First-principles data

VB$_3$ (vanadium boride) (space group R-3m, No. 166) | r2SCAN | ħω_p 2.40 eV | Fermi velocity v$_F$ (rms) 3.74 ×10⁵ m/s | bulk resistivity × electron mean free path 35.3 ×10⁻¹⁶ Ω m² | ω$_p$,min 2.22 eV | ħω_p (max) 2.73 eV | product of resistivity and electron mean free path along the most favourable axis 33.3 ×10⁻¹⁶ Ω m²
CrNiB$_3$ (chromium nickel boride) (space group Cmcm, No. 63) | r2SCAN | ħω_p 2.67 eV | Fermi velocity v$_F$ (rms) 2.83 ×10⁵ m/s | bulk resistivity × electron mean free path 21.5 ×10⁻¹⁶ Ω m² | ω$_p$,min 1.18 eV | ħω_p (max) 3.67 eV | product of resistivity and electron mean free path along the most favourable axis 12.1 ×10⁻¹⁶ Ω m²
Pt-Cu-Al compound PtCuAl (space group C2/m, No. 12) | r2SCAN | ħω_p 6.80 eV | Fermi velocity v$_F$ (rms) 8.45 ×10⁵ m/s | bulk resistivity × electron mean free path 9.60 ×10⁻¹⁶ Ω m² | ω$_p$,min 6.29 eV | ħω_p (max) 7.69 eV | product of resistivity and electron mean free path along the most favourable axis 8.02 ×10⁻¹⁶ Ω m²
Sr$_2$Cu$_6$Sb$_5$ (strontium copper antimonide) (space group I4/mmm, No. 139) | r2SCAN | ħω_p 3.02 eV | Fermi velocity v$_F$ (rms) 5.70 ×10⁵ m/s | bulk resistivity × electron mean free path 32.9 ×10⁻¹⁶ Ω m² | ω$_p$,min 2.47 eV | ħω_p (max) 3.26 eV | product of resistivity and electron mean free path along the most favourable axis 29.0 ×10⁻¹⁶ Ω m²
ScRuGa (space group P-62m) | r2SCAN | ħω_p 2.42 eV | Fermi velocity v$_F$ (rms) 2.63 ×10⁵ m/s | bulk resistivity × electron mean free path 24.6 ×10⁻¹⁶ Ω m² | ω$_p$,min 1.99 eV | ħω_p (max) 3.10 eV | product of resistivity and electron mean free path along the most favourable axis 14.8 ×10⁻¹⁶ Ω m²
Hf-Co-Ni compound Hf$_3$Co$_7$Ni$_2$ (space group R-3m, No. 166) | r2SCAN | ħω_p 3.06 eV | Fermi velocity v$_F$ (rms) 3.03 ×10⁵ m/s | bulk resistivity × electron mean free path 17.5 ×10⁻¹⁶ Ω m² | ω$_p$,min 2.80 eV | ħω_p (max) 3.18 eV | product of resistivity and electron mean free path along the most favourable axis 15.4 ×10⁻¹⁶ Ω m²
Ba-Ca-Rh compound Ba$_2$CaRh (space group Immm, No. 71) | r2SCAN+rVV10 | ħω_p 2.37 eV | Fermi velocity v$_F$ (rms) 3.62 ×10⁵ m/s | bulk resistivity × electron mean free path 34.6 ×10⁻¹⁶ Ω m² | ω$_p$,min 2.14 eV | ħω_p (max) 2.53 eV | product of resistivity and electron mean free path along the most favourable axis 31.6 ×10⁻¹⁶ Ω m²
Sc-Pd-Cu compound Sc$_2$Pd$_3$Cu$_2$ (space group C2/m, No. 12) | r2SCAN | ħω_p 3.86 eV | Fermi velocity v$_F$ (rms) 4.29 ×10⁵ m/s | bulk resistivity × electron mean free path 15.2 ×10⁻¹⁶ Ω m² | ω$_p$,min 3.45 eV | ħω_p (max) 4.17 eV | product of resistivity and electron mean free path along the most favourable axis 13.1 ×10⁻¹⁶ Ω m²
Nb-Ru-Ga compound NbRuGa (space group P-62m, No. 189) | r2SCAN | ħω_p 2.28 eV | Fermi velocity v$_F$ (rms) 2.54 ×10⁵ m/s | bulk resistivity × electron mean free path 32.4 ×10⁻¹⁶ Ω m² | ω$_p$,min 2.15 eV | ħω_p (max) 2.33 eV | product of resistivity and electron mean free path along the most favourable axis 29.8 ×10⁻¹⁶ Ω m²
La$_2$Rh$_4$AsP$_3$ (space group P-4m2, No. 115) | r2SCAN | ħω_p 3.18 eV | Fermi velocity v$_F$ (rms) 3.49 ×10⁵ m/s | bulk resistivity × electron mean free path 18.5 ×10⁻¹⁶ Ω m² | ω$_p$,min 1.80 eV | ħω_p (max) 3.69 eV | product of resistivity and electron mean free path along the most favourable axis 14.0 ×10⁻¹⁶ Ω m²
La-Au-In compound La$_2$AuIn$_8$ (space group P4/mmm, No. 123) | r2SCAN | ħω_p 4.38 eV | Fermi velocity v$_F$ (rms) 6.73 ×10⁵ m/s | bulk resistivity × electron mean free path 18.6 ×10⁻¹⁶ Ω m² | ω$_p$,min 3.36 eV | ħω_p (max) 4.81 eV | product of resistivity and electron mean free path along the most favourable axis 16.0 ×10⁻¹⁶ Ω m²
Zr2PdPt5 (space group Pbam) | r2SCAN | ħω_p 2.38 eV | Fermi velocity v$_F$ (rms) 5.17 ×10⁵ m/s | bulk resistivity × electron mean free path 57.2 ×10⁻¹⁶ Ω m² | ω$_p$,min 2.36 eV | ħω_p (max) 2.42 eV | product of resistivity and electron mean free path along the most favourable axis 55.0 ×10⁻¹⁶ Ω m²
Sc-Ti-Ni compound Sc$_6$Ti$_7$Ni$_{16}$ (space group Fm-3m, No. 225) | r2SCAN | ħω_p 1.68 eV | Fermi velocity v$_F$ (rms) 1.99 ×10⁵ m/s | bulk resistivity × electron mean free path 40.2 ×10⁻¹⁶ Ω m²
Na$_3$Sc$_3$CrTe$_8$ (sodium scandium chromium telluride) (space group R-3m, No. 166) | r2SCAN+rVV10 | ħω_p 2.09 eV | Fermi velocity v$_F$ (rms) 5.47 ×10⁵ m/s | bulk resistivity × electron mean free path 64.3 ×10⁻¹⁶ Ω m² | ω$_p$,min 0.19 eV | ħω_p (max) 2.56 eV | product of resistivity and electron mean free path along the most favourable axis 43.0 ×10⁻¹⁶ Ω m²
La3ZrAl8 (space group R3m) | r2SCAN | ħω_p 2.24 eV | Fermi velocity v$_F$ (rms) 2.78 ×10⁵ m/s | bulk resistivity × electron mean free path 29.7 ×10⁻¹⁶ Ω m² | ω$_p$,min 1.99 eV | ħω_p (max) 2.35 eV | product of resistivity and electron mean free path along the most favourable axis 26.4 ×10⁻¹⁶ Ω m²
La2Pd2Al (space group P4/mbm) | r2SCAN | ħω_p 3.44 eV | Fermi velocity v$_F$ (rms) 4.14 ×10⁵ m/s | bulk resistivity × electron mean free path 18.3 ×10⁻¹⁶ Ω m² | ω$_p$,min 3.26 eV | ħω_p (max) 3.76 eV | product of resistivity and electron mean free path along the most favourable axis 16.3 ×10⁻¹⁶ Ω m²
Sc$_2$Ru$_5$AlSi$_2$ (scandium ruthenium aluminum silicide) (space group P4/mbm, No. 127) | r2SCAN | ħω_p 3.42 eV | Fermi velocity v$_F$ (rms) 3.34 ×10⁵ m/s | bulk resistivity × electron mean free path 15.7 ×10⁻¹⁶ Ω m² | ω$_p$,min 2.53 eV | ħω_p (max) 4.73 eV | product of resistivity and electron mean free path along the most favourable axis 8.92 ×10⁻¹⁶ Ω m²
Ca7Ge3N2 (space group Cmmm) | r2SCAN | ħω_p 1.87 eV | Fermi velocity v$_F$ (rms) 4.26 ×10⁵ m/s | bulk resistivity × electron mean free path 67.5 ×10⁻¹⁶ Ω m² | ω$_p$,min 0.46 eV | ħω_p (max) 2.63 eV | product of resistivity and electron mean free path along the most favourable axis 33.2 ×10⁻¹⁶ Ω m²
ScPtSi (scandium platinum silicide) (space group P-6m2, No. 187) | r2SCAN | ħω_p 4.29 eV | Fermi velocity v$_F$ (rms) 5.89 ×10⁵ m/s | bulk resistivity × electron mean free path 17.2 ×10⁻¹⁶ Ω m² | ω$_p$,min 3.78 eV | ħω_p (max) 5.17 eV | product of resistivity and electron mean free path along the most favourable axis 11.9 ×10⁻¹⁶ Ω m²
Zr-Ti-Rh compound Zr$_5$TiRh$_6$ (space group C2/m, No. 12) | r2SCAN | ħω_p 3.53 eV | Fermi velocity v$_F$ (rms) 4.56 ×10⁵ m/s | bulk resistivity × electron mean free path 18.9 ×10⁻¹⁶ Ω m² | ω$_p$,min 2.35 eV | ħω_p (max) 4.30 eV | product of resistivity and electron mean free path along the most favourable axis 12.8 ×10⁻¹⁶ Ω m²
Y$_5$SnSe$_5$ (yttrium tin selenide) (space group C2/m, No. 12) | r2SCAN+rVV10 | ħω_p 2.68 eV | Fermi velocity v$_F$ (rms) 6.12 ×10⁵ m/s | bulk resistivity × electron mean free path 42.8 ×10⁻¹⁶ Ω m² | ω$_p$,min 2.37 eV | ħω_p (max) 3.12 eV | product of resistivity and electron mean free path along the most favourable axis 32.6 ×10⁻¹⁶ Ω m²
Ta$_3$S$_2$ (tantalum sulfide) (space group Aem2, No. 39) | r2SCAN | ħω_p 0.58 eV | Fermi velocity v$_F$ (rms) 1.82 ×10⁵ m/s | bulk resistivity × electron mean free path 292 ×10⁻¹⁶ Ω m² | ω$_p$,min 0.24 eV | ħω_p (max) 0.72 eV | product of resistivity and electron mean free path along the most favourable axis 203 ×10⁻¹⁶ Ω m²
Hf-Zr-Pt compound HfZrPt (space group Fmmm, No. 69) | r2SCAN | ħω_p 2.83 eV | Fermi velocity v$_F$ (rms) 2.72 ×10⁵ m/s | bulk resistivity × electron mean free path 18.4 ×10⁻¹⁶ Ω m² | ω$_p$,min 2.73 eV | ħω_p (max) 2.99 eV | product of resistivity and electron mean free path along the most favourable axis 17.3 ×10⁻¹⁶ Ω m²
Ba5Pt2Au5 (space group C2/m) | r2SCAN | ħω_p 2.51 eV | Fermi velocity v$_F$ (rms) 3.82 ×10⁵ m/s | bulk resistivity × electron mean free path 32.9 ×10⁻¹⁶ Ω m² | ω$_p$,min 2.42 eV | ħω_p (max) 2.61 eV | product of resistivity and electron mean free path along the most favourable axis 29.8 ×10⁻¹⁶ Ω m²